Calculations on the first intermediate in the aqueous cleavage of the Al-O bond of Al(OH)2(H2O)-OAl(OH)2(H2O) (a cluster model of Al2O3) by HO2⁻ (keeping its O-O bond) (3 further explicit waters, etchant at 1 mol/L, a path on which the metal first binds the new group; at this point: with the bond whole and a new group other than water on the metal) with B3LYP-D4/C-PCM yield a length of the Al–O bond to the leaving group of 1.721 Å. With ωB97X-D3(BJ), we obtain for an intermediate of the gas-phase ligand exchange Co(acac)2 + AlH3 → CoH(acac) + AlH2(acac) (quartet, with both the old and the new bonds; acac: acetylacetonate) an Al–O distance (bond formed in the reaction) of 1.83 Å and an Al–O Mayer BO (bond made in the reaction) of 0.62. Calculations on the gas-phase reaction Al(CH3CH(CH3)O)(CH3)2 + Si(NH2)4 → Al(CH3)2(NH2) + Si(NH2)3(OCH(CH3)2) (second reactant: a molecular model of an amino group; surface modeled: silicon nitride) with ωB97X-D3(BJ) yield a R_Al–O (reacting bond in reactant 1) of 1.70 Å, an Al–O Mayer bond order in the first reactant (reacting bond) of 1.14, a Hirshfeld charge q_Al in reactant 1 of 0.61 e, a length of the silicon–nitrogen bond that reacts in the second reactant of 1.72 Å, a Mayer bond order (MBO) of the reactive Si–N bond in the second reactant of 1.18 and a charge on the silicon centre in the second reactant by Hirshfeld partitioning of 0.46 e. Calculations on the reactant complex of the gas-phase reaction Al(CH3CH(CH3)O)(CH3)2 + SiH3OH → Al(OSiH3)(CH3)2 + CH3CH(CH3)OH (singlet; second reactant: a molecular model of a lone silanol, in its smallest model; surface modeled: silica) with ωB97X-D3(BJ) yield an Al–O distance (bond broken in the reaction) of 1.76 Å, a MBO of the Al–O bond that breaks in the reaction of 0.93, a H–O distance (bond broken in the reaction) of 0.98 Å, a MBO of the H–O bond that breaks in the reaction of 0.86, an Al–O distance (bond formed in the reaction) of 1.99 Å and an Al–O Mayer BO (bond made in the reaction) of 0.46.